DFT results

[HSE06] BaSrMgAs2 (100) (Cmc21, #36), slab thickness = 6.8 Å: electron affinity = 2.94 eV
[r2SCAN] Zr6Si2O15F (P1, #1), two dopants in close proximity (remark: doubtful): net spin moment of the cell = 2 μB
[HISS] PtBi2Se (11-20) (R-3m, #166), slab thickness = 7.9 Å (remark: doubtful: it includes the strain energy of another functional's geometry): surface energy = 0.50 J/m2
[PBEsol] BaNiSn2 (11-20) (R-3m, #166), slab thickness = 8.7 Å: work function = 3.44 eV
[optB88-vdW] GaAlN2 (P3m1), Si substituting for N (site 7 of 8), 4.17% Si (remark: doubtful: the moment doesn't fit the electron count, so bands are partly filled on this k-mesh): net spin moment of the cell = 0.750 μB, largest spin moment on one atom = 0.235 μB
[r2SCAN+D3(BJ)] TiBr2I (Ama2, #40), neutral titanium vacancy (VTi), supercell size: 32 atoms (remark: doubtful): net spin moment of the cell = 0.562 μB
[vdW-DF2] Fe4CoAl2 (R-3m), (0001) surface, 5.8 Å film: density of states within about 0.2 eV of the Fermi level = 1.052 states/eV per atom, spin polarisation near the Fermi level = -36.12 %, largest spin moment on one atom = 2.598 μB
[HSEsol] RbFeS2O8 (P-3), neutral Fe-on-S antisite, 36-atom cell (remark: not the ground state): theoretical widest gap near the Fermi level = 3.019 eV, theoretical gap between filled and empty levels = 3.019 eV, net spin moment of the cell = 17 μB, largest spin moment on one atom = 4.188 μB
[PBEsol] tetragonal barium tungstate, substitutional germanium on the tungsten site (GeW), Ge doping level: 12.5%: net spin moment of the cell = 2 μB, largest spin moment on one atom = 0.382 μB
[r2SCAN] Cs2RhF4Cl2 (I4/mmm, #139), neutral chlorine vacancy (VCl), supercell size: 36 atoms: theoretical widest gap near the Fermi level = 0.881 eV, theoretical gap between filled and empty levels = 0.000 eV
[AM05] β-cristobalite SiO2 (I-42d), Pd substituting for Si, 1 in 16: net spin moment of the cell = 2 μB, largest spin moment on one atom = 0.714 μB
[MACE-MPA-0 (machine-learned potential)] NaCu4S4 (P-3m1), neutral S-on-Cu antisite (3-fold site), 36-atom cell, from the pure elements: formation energy = 1.99 eV
[r2SCAN] Sc2PtPd (Fm-3m), neutral Pd-on-Sc antisite, 32-atom cell: density of states within about 0.4 eV of the Fermi level = 0.558 states/eV per atom
[SCAN] HfZrMoGe2 (Cmmm, #65) (remark: doubtful: it includes the strain energy of another functional's geometry): formation energy = -0.74 eV/atom
[r2SCAN] Mo4Cr (I4/m), (110) surface, 14.6 Å film: mean distance to the nearest neighbour = 2.582 Å, distance between the film's outermost nuclei = 13.19 Å, shortest distance between two atoms = 2.394 Å
[optB88-vdW] Sr3Pd (Cmcm), Ba substituting for Sr (14-fold site), 1 in 18 (remark: doubtful: it includes the strain energy of another functional's geometry): substitution energy = 0.05 eV
[BEEF-vdW] PdNiAuIn2 (P3m1, #156), neutral gold antisite on the nickel site (AuNi) (next to 1 Au, 7 In and 3 Ni), 30-atom supercell, referenced to the pure elements (remark: doubtful: it includes the strain energy of another functional's geometry): formation energy = 0.34 eV
[HSE06] Sn3Ge13 (Cm, #8), neutral tin vacancy (VSn) (site 3 of 3), Sn-rich limit, 48-atom supercell (remark: doubtful: it includes the strain energy of another functional's geometry): formation energy = 1.81 eV
[PBEsol] Ag2CuAl (P4mm, #99), substitutional zinc on the aluminum site (ZnAl), substitution level 1/8: substitution energy = 0.27 eV
[r2SCAN] RuCo3 (11-20) (P-6m2, #187), slab thickness = 5.1 Å: magnetic moment = 1.65 μB/atom
[MS1] Ag5Ga4 (110) (I4/mmm, #139), slab thickness = 14.0 Å (remark: doubtful): density of states within about 0.2 eV of the Fermi level = 0.295 states/eV per atom
[r2SCAN] CoPdSi (P4/nmm, #129), neutral silicon vacancy (VSi), supercell size: 24 atoms: mean outward shift of the defect site's first shell of neighbours = -0.045 Å, largest shift of a host atom = 0.139 Å
[HSE06] Fe4Ir (I4/m, #87): magnetic moment = 2.48 μB/atom
[r2SCAN] CoCu5Al4 (010) (C2/m, #12), slab thickness = 4.0 Å: mean distance to the nearest neighbour = 2.476 Å, distance between the film's outermost nuclei = 2.276 Å, shortest distance between two atoms = 2.430 Å